formula; space group; system; functional; remark; isotropic ⁴⁵Sc hyperfine coupling a [MHz]; axial ⁴⁵Sc hyperfine coupling b (A∥ = a + 2b) [MHz]
gallium nitride (GaN); -; Sc_Ga-Fe_Ga, charge 0, spin 5/2, about C1 symmetry, nucleus: Sc with 4 N at 2.05 to 2.07 Å, part of the defect, 3.21 Å from the atom with the most spin; hybrid DFT (HSE06); transition-metal guests' couplings missed their lab check; 3.81; -0.52
monoclinic HfO₂; No. 14; W_Hf-Sc_Hf, charge -1, spin 1, about C1 symmetry, nucleus: Sc with 7 O at 2.07 to 2.35 Å, part of the defect, 3.25 Å from the atom with the most spin; r2SCAN on HSE06 geometries; transition-metal guests' couplings missed their lab check; 3.57; 0.56
aluminum nitride (AlN); -; Sc_Al-Li_Al, charge +1, spin 3/2, about Cs symmetry, nucleus: Sc with 4 N at 2.03 to 2.08 Å, part of the defect, 3.02 Å from the atom with the most spin; DD-PBE0 on HSE06 geometries; transition-metal guests' couplings missed their lab check; 0.64; 1.22
4H-SiC; No. 186; Sc_Si-Mg_Si, 4H polytype, charge +1, spin 2, on the hexagonal site of Si and the quasi-cubic site of Si, about Cs symmetry, nucleus: Sc with 5 C at 2.09 to 2.87 Å, part of the defect, 2.16 Å from the atom with the most spin; PBEsol on HSE06 geometries; "transition-metal guests' couplings missed their lab check; the ground state is unsure; not a gapped ground state in this method"; 4.59; 6.88